With DFT-r2SCAN, we obtain for diffusion of the Cl_{O}-V_{O} complex in monoclinic O2Zr [P21/c, no. 14] (path: the lowest for long-range travel within one plane, charge +3) (remark: a rival form or path lies close; not checked against measurements) a volume of migration, defined as +∂E_m/∂p of -8.0 Å³, a dE_m/dε for in-plane biaxial strain, (001) plane (ε > 0 in tension) of -91 meV/% and a dE_m/dε (uniaxial stress ∥ [100], tensile ε > 0) of 79 meV/%.
Calculations on a Zn atom (neighbours O at 1.96, 2.10, 2.17 and 2.19 Å; H at 1.65 Å; nearest metal Ga at 2.84 Å; 1.65 Å from the defect) at interstitial H (charge -1; as H on metal; nearest metals Zn at 1.6 Å, In at 1.9 Å, Zn at 2.9 Å, In at 3.1 Å and Ga at 3.2 Å) in amorphous InGaZnO4 (cooled at 270 K/ps) with DFT-r2SCAN (remark: such values missed their lab check; a learned potential made the glass; usually not the lowest form at this charge) yield a C_Q (e²qQ/h) of ⁶⁷Zn of -25.6 MHz and a η_Q of 0.89.
With binary-encounter-Bethe (BEB) theory on Hartree-Fock orbitals with an ωB97M-V threshold, we obtain for gaseous BCl2(OEt) (name: dichloro(ethoxy)borane) (remark: not checked against measurements) a Maxwellian electron-impact ionization rate coefficient at T_e = 2 eV of 1.4e-16 m³/s, a Maxwellian electron-impact ionization rate coefficient at T_e = 3 eV of 1.6e-15 m³/s, a Maxwellian electron-impact ionization rate coefficient at T_e = 5 eV of 1.4e-14 m³/s and a Maxwellian electron-impact ionization rate coefficient at T_e = 10 eV of 8.3e-14 m³/s.
Calculations on an In atom (neighbours O at 2.12, 2.14, 2.19, 2.21, 2.23 and 2.24 Å; nearest metal Zn at 2.91 Å; 3.86 Å from the defect) at interstitial H (charge 0; as H on metal; nearest metals Zn at 1.7 Å, In at 2.2 Å, Zn at 2.6 Å, Ga at 3.0 Å and Ga at 3.2 Å) in In-Ga-Zn oxide (amorphous, 5:1:3 metal atomic ratio) with LAK on r2SCAN geometries (remark: a learned potential made the glass; the structure isn't a minimum in HSE06; this form is never the stable one in HSE06) yield a l = 0 component of the spin population in the atom's PAW augmentation sphere of -0.001 electrons, an α minus β p-electron population in the atom's PAW sphere of -0.001 electrons and a d spin density integrated over the atom's PAW sphere of 0.000 electrons.
Calculations on acid hydrolysis of the Si–N bond in the silicon nitride cluster model SiF3-NHSiH3 by H3O⁺ in aqueous solution (3 further explicit waters, etchant at 1 mol/L, associative path) with PBE0-D3(BJ)/SMD//B3LYP-D4 (remark: this method missed its lab check; the change with temperature is unreliable; probably too high, as the hydronium must stay beside the bond; ωB97M-V's Si-N barriers are far below those from measured etch rates) yield a log10(k_Eyring/s⁻¹) per bond at 80 °C with 1 mol/L etchant of 3.1 and a log10(k_Eyring/s⁻¹) per bond at 160 °C with 1 mol/L etchant of 3.0.
With rev-vdW-DF2//r2SCAN+rVV10, we obtain for the reaction BH3(g) → BH2* + H* (dissociative adsorption) at the two atoms of one dimer (bare Si and bare Si) on otherwise H-covered Si(001)-2×1 (2.36 nm² cell) (remark: r2SCAN+rVV10 missed its lab check on barriers; a higher saddle may lie on the way; the saddle covers only a later part of the step) a barrier height with respect to the start of the path of 0.04 eV, a transition state energy with respect to the isolated reactants of -2.02 eV and a reverse barrier of 0.07 eV.
With HSE06-D3(BJ)//r2SCAN+rVV10, we obtain for the reaction PH3(g) → PH2* + H* (dissociative adsorption) at the two atoms of one dimer (bare Si and bare Si) on clean Ge(001)-2×1, with its top layer of Si (2.56 nm² cell) (remark: r2SCAN+rVV10 missed its lab check on barriers) a forward reaction barrier from the adsorbed state of 0.72 eV, a transition state energy with respect to the isolated reactants of -0.65 eV and a reverse barrier of 1.77 eV.
Calculations on the Ruddlesden–Popper (RP) compound Ca2ZrO4 ((001) film at 0% biaxial strain, space group Pbca, the ideal Ruddlesden-Popper cell's axes a ≤ b, single domain at 0 K and fixed strain) with r2SCAN+rVV10 with PBEsol's Born charges and ε∞ (remark: not checked against measurements) yield a smallest principal value of the zero-frequency dielectric tensor of 14.7, a middle eigenvalue of ε_static of 23.1 and a largest principal component of the total (electronic + ionic) static dielectric tensor of 24.2.
With rev-vdW-DF2, we obtain for cyclo[CH(SiI3)CHCHCHCH](ads) → Cp(ads) + SiI3(ads) on the Si-terminated (111) surface of C54-TiSi2 (remark: a lower path, on which other bonds change too, may exist) a TS Si···C distance (bond cleavage) of 2.52 Å, a ν‡ (magnitude of the imaginary frequency, fixed slab) of 66 cm⁻¹, a q_Bader(ads) at the TS of -0.85 e and a ZPE difference between transition state and initial state of -0.05 eV.
With ωB97M-V//r2SCAN+rVV10, we obtain for the reaction [C4H10O3P]H* + HfCp(NMe2)3 → [C4H10O3P]Hf(C5H5)(NMe2)2* + HNMe2 (HfCp(NMe2)3 = (cyclopentadienyl)tris(dimethylamido)hafnium) at a full inhibitor layer of butylphosphonic acid (bound by BuPO3H2 + OH* → PC4H10O3* + H2O; 3.3 per nm²) on amorphous HfO2 with 6.7 OH per 100 Å² of surface (1.19 nm² cell) (remark: not checked against measurements; one patch of a glass that a learned potential made) an energy of the adsorbed products relative to the separated reactants of -1.24 eV and a ΔE, separated reactants → separated products of -1.00 eV.
Calculations on oxygen vacancy in 1:1:4 amorphous In-Ga-Zn oxide (In:Ga:Zn cation ratio) (156-atom sample no. 5) with DD-PBE0 + transition-state theory with r2SCAN prefactors (remark: a learned potential made the glass; not checked against measurements; the highest saddle's energy is only estimated; corrected for the glass's own relaxation) yield a common logarithm of the defect's diffusion coefficient in cm² s⁻¹, charge state +2, 100 °C of -20.3, a common logarithm of the defect's diffusion coefficient in cm² s⁻¹, charge state +2, 200 °C of -16.4, a common logarithm of the defect's diffusion coefficient in cm² s⁻¹, charge state +2, 300 °C of -13.8 and a common logarithm of the defect's diffusion coefficient in cm² s⁻¹, charge state +2, 400 °C of -11.9.
With DFT-r2SCAN, we obtain for a missing O atom near the interface of SiO2 with 4H-SiC(11-20) (0.0 Å into the amorphous SiO2 from interface 1, total charge 0, reaction: Si-Si + H2O → Si-OH + H-Si) (remark: one path at one site in one model; an end point may not be fully relaxed; may include a change elsewhere in the stack; not checked against measurements) an energy of the reaction-path starting point relative to the neutral site and H2O at infinite separation of 0.31 eV, a ΔE_TS vs. neutral site + H2O(g) of 1.63 eV and a FS energy referenced to the separated reactants, neutral site and gas-phase H2O of -0.07 eV.
Calculations on aqueous S2O3²⁻ (singlet; ligand, in any protonation state: thiosulfate) with B3LYP-D4/C-PCM with 12 explicit outer waters yield a mean number of solute–H···OH₂ hydrogen bonds to the outer waters of 0.0 and an average number of solute–outer water hydrogen bonds with the solute as acceptor of 8.
Calculations on a Ga atom (bonded to 4 O; 3.83 Å from the defect) at interstitial H (charge +1; as a hydroxyl; nearest metals Zn at 2.3 Å, Zn at 2.6 Å, Zn at 2.6 Å, In at 2.7 Å and In at 2.8 Å) in In-Ga-Zn oxide (amorphous, 1:1:2 metal atomic ratio) with DFT-r2SCAN (remark: such values missed their lab check; a learned potential made the glass) yield a ⁷¹Ga quadrupole coupling constant (C_Q) of 13.5 MHz and a η_Q of 0.55.
With transition-state theory on r2SCAN+rVV10, we obtain for the reaction O-[C8H11O2Si]* + MoO2Cl2 → O-MoOCl2(O[C8H11O2Si])* at a full inhibitor layer of trimethoxy(phenyl)silane (bound by SiPh(OMe)3 + H* → SiC8H11O2* + CH4O; 2.1 per nm²), less one molecule per cell, on amorphous SiO2 with 4.1 OH per 100 Å² of surface (1.45 nm² cell, gas at 10 Pa) (remark: not checked against measurements; one patch of a glass that a learned potential made; the reference layer relaxed to a lower form; the slab has a lower form; with estimated vibrations) a log10 A (s⁻¹), reaction from the adsorbed state, 400 °C of 13.2 and a log10(k/s⁻¹) from the adsorbed state at 400 °C of -0.5.
With PBEsol at r2SCAN's lattice, we obtain for the H_{i}–V_{Zr} pair in HfO4Zr [Pc, no. 7] (polar orthorhombic phase, Hf and Zr in alternate (001) planes, charge -3, C1 symmetry, local vibrational mode: the highest of 2, mainly a stretch of O-H) an ω_harm of 3588 cm⁻¹.
Calculations on gaseous NbF4(NHMe) with PBE0-D3(BJ) yield a r_min(Nb–F), centre to ligand of 1.858 Å, a d_max(Nb-F), center to ligand of 1.874 Å, a central-atom-to-ligand Nb-N distance of 1.931 Å, an IAO atomic charge at the Nb centre of 2.06 e and a central-atom Nb charge from Bader charge analysis of 2.98 e.
Calculations on gaseous NiBr2 (name: nickel dibromide) with PBE0-D3(BJ)//ωB97X-D3(BJ) (remark: not checked against measurements; a ground state's spin is unsure) yield an adiabatic ionisation energy to the rearranged cation of 10.46 eV.
With DFT-PBEsol, we obtain for interstitial Ca in 4H-SiC [P63mc] (in the lowest form on its migration path) (remark: a rival form or path lies close; not checked against measurements) a relaxation volume of the defect with charge +2, electron chemical potential at the VBM of 19.2 Å³ and a relaxation volume in charge state +2 with the Fermi level at the conduction band minimum of 19.5 Å³.
With transition-state theory on RPBE with r2SCAN+rVV10's prefactor, we obtain for a tungsten adatom on rhenium (0001) (remark: the same calculation in r2SCAN+rVV10 missed its lab check on barriers) a hop frequency per pathway in the easiest direction at 25 °C of 1.4e+06 s⁻¹, a hop frequency per pathway in the easiest direction at 100 °C of 2.4e+07 s⁻¹, a hop frequency per pathway in the easiest direction at 250 °C of 6.3e+08 s⁻¹ and a hop frequency per pathway in the easiest direction at 400 °C of 3.8e+09 s⁻¹.
With ωB97M-V//ωB97X-D3(BJ), we obtain for the gas-phase dissociative ionization e⁻ + SeMe(SH) → Se(SH) + CH3⁺ + 2 e⁻ (remark: not checked against measurements) a thermochemical reaction threshold ΔE(0 K) of 12.12 eV.
Calculations on CH2C(CH)OH adsorbed on Cu(111) with r2SCAN+rVV10//rev-vdW-DF2 (remark: the same calculation in rev-vdW-DF2 missed its lab check) yield an energy of formation from CH4(g), H2O(g) and H2(g) of 4.31 eV.
With r2SCAN+rVV10//rev-vdW-DF2, we obtain for the reaction CH3CH(CH3)OH(g) → 1/2 C(s) + 1/2 CO2(g) + 2 CH4(g) (remark: not checked against measurements) a ΔE_elec of reaction of -0.63 eV, a Gibbs reaction energy at 200 °C, all gases at 1 bar each of -1.68 eV, a Gibbs reaction energy at 300 °C, all gases at 1 bar each of -1.87 eV and a Gibbs reaction energy at 400 °C, all gases at 1 bar each of -2.05 eV.
Calculations on gaseous Sn(O2CH)2⁺ (doublet, cation of: bis(formato)tin) with ωB97X-D3(BJ) yield a minimum Sn–O distance between central atom and ligand of 2.103 Å, a center-to-ligand d_max(Sn–O) of 2.167 Å, a minimum O-Sn-O angle of 61 deg and a largest angle subtended at Sn by two O atoms of 145 deg.